Crystal, Space group, Case, Method, B0 [GPa], lab value
BaCuSF, P4/nmm, -, PET-OMAD-S (machine-learned potential), 64, -
L12 ScPd3, Pm-3m, -, GGA-PBEsol, 169, -
RhAl, P63/mmc, -, PET-OMat-S (machine-learned potential), 162, -
ZnO, -, at 6 GPa, GGA-PBEsol, 173, "ZnO (hexagonal, P63mc) at ambient pressure: bulk modulus = 143 GPa (polycrystal, 293 K)"
ordered Mg0.5Zn0.5Se, R-3m, -3.6% uniaxial strain along [0001], GGA-PBEsol, 79, -
AgCuAl, P3m1, -, GGA-PBEsol, 121, -
TiHfCO, P4/mmm, -, r²SCAN, 251, -
ZrTaGe2, R-3m, -, PET-OMAD-S (machine-learned potential), 137, -